Compound; Case; Theory; Remark; Result
polar orthorhombic Hf0.5Zr0.5O2 whose cation sites are 6.25% Al and 3.12% Ce, with 1.56% of the O sites vacant to compensate; cell relaxed to zero stress, single Zr15Hf14Al2CeO63 SQS, all units switched together through Pbcm, oxygen penetrating the cation planes; r2SCAN+rVV10; not checked against measurements; "ferroelectric switching barrier 146.5 meV per formula unit; ΔE(reversed − initial), same dopant site occupancy 25.3 meV per formula unit; spontaneous polarization Ps (half the switched charge along c) 74.3 μC/cm²"
polar orthorhombic (Pca21) Hf0.5Zr0.5O2 with Te on 6.25% of the cation sites; stress-free, one quasi-random Hf15Zr15Te2O64 cell, lowest unconstrained path found for polarization reversal in 32 formula units; DFT (LDA); not checked against measurements; ferroelectric switching barrier 51.6 meV per formula unit
wz-AlN:Mg,Zr with 8.33% Mg and 8.33% Zr as percentages of all cation sites; zero pressure, single Al40Mg4Zr4N48 SQS realization, uniform (no nucleation or domain walls) switching through the layered hexagonal structure; r2SCAN+rVV10; not checked against measurements; "ferroelectric switching barrier 153.5 meV per formula unit; ΔE(reversed − initial), same dopant site occupancy 3.2 meV per formula unit; spontaneous polarization Ps (half the switched charge along c) 123.5 μC/cm²"
Ti-doped polar orthorhombic HfO2 (Pca2₁) with Ti on 6.25% of cation sites; (001) layer under equibiaxial strain of -1%, one Hf30Ti2O64 special quasi-random cell, domain-wall-free switching through Pbcm with oxygen displaced across the cation layers; HSE06 on r2SCAN+rVV10 geometries; not checked against measurements; ferroelectric switching barrier 171.6 meV per formula unit
Ti-doped polar orthorhombic Hf0.5Zr0.5O2 (Pca2₁) with Ti on 6.25% of cation sites; (001) film, equibiaxial strain +3%, one SQS realization (Hf15Zr15Ti2O64), lowest unconstrained path found for polarization switching in 32 f.u.; DFT (LDA); "not checked against measurements; the path passes a structure below both polar states; its saddle is one of uniform reversal"; ferroelectric switching barrier 6.4 meV per formula unit
polar Pca2₁ HfO2 with cation-site Al and anion-site F fractions of 3.12% and 1.56% respectively; σ = 0, one Hf31AlO63F SQS supercell, coherent polarization reversal with polar/spacer layer exchange; DFT-PBEsol; not checked against measurements; "ferroelectric switching barrier 76.5 meV per formula unit; ΔE(reversed − initial), same dopant site occupancy 14.7 meV per formula unit; spontaneous polarization Ps (half the switched charge along c) 50.6 μC/cm²"
wurtzite AlN with Mg on 12.5% of the cation sites and Mo on 4.17% of the cation sites; stress-free, one quasi-random Al40Mg6Mo2N48 cell, lowest unconstrained path found for polarization reversal in 48 formula units; DFT-PBEsol; not checked against measurements; ferroelectric switching barrier 71.9 meV per formula unit
wz-AlN:Ca,V with 4.17% Ca and 2.08% V as percentages of all cation sites; zero pressure, single Al45Ca2VN48 SQS realization, uniform (no nucleation or domain walls) switching through the layered hexagonal structure; DFT (LDA); not checked against measurements; "ferroelectric switching barrier 169.8 meV per formula unit; ΔE(reversed − initial), same dopant site occupancy 0.8 meV per formula unit; spontaneous polarization Ps (half the switched charge along c) 132.8 μC/cm²"
wurtzite GaN with Sc on 50% of the cation sites; (0001) film at -2% biaxial strain, one quasi-random Ga24Sc24N48 cell, lowest unconstrained path found for polarization reversal in 48 formula units; DFT-r2SCAN; not checked against measurements; ferroelectric switching barrier 73.8 meV per formula unit
wz-AlN:Zn,Ta with 25% Zn and 12.5% Ta as percentages of all cation sites; zero pressure, single Al30Zn12Ta6N48 SQS realization, uniform (no nucleation or domain walls) switching through the layered hexagonal structure; HSE06 on r2SCAN+rVV10 geometries; not checked against measurements; ferroelectric switching barrier 159.7 meV per formula unit
Al-substituted polar orthorhombic HfO2 with Al on 6.25% of cation sites and 1.56% of the O sites vacant to compensate it; (001) epitaxial film, biaxial strain of -3%, alloy modelled by one Hf30Al2O63 SQS, spatially uniform switching via a tetragonal structure; DFT-PBEsol; not checked against measurements; "ferroelectric switching barrier 80.6 meV per formula unit; ΔE(reversed − initial), same dopant site occupancy 37.9 meV per formula unit; spontaneous polarization Ps (half the switched charge along c) 55.2 μC/cm²"
w-Al0.83Sc0.17N with mutually compensating cation and nitrogen vacancies (2.08% and 2.08% of the respective sublattices); 0 GPa, one Al39Sc8N47 quasirandom supercell, lowest of the unconstrained ferroelectric switching paths found, 48 formula units; HSE06 on r2SCAN+rVV10 geometries; not checked against measurements; ferroelectric switching barrier 62.4 meV per formula unit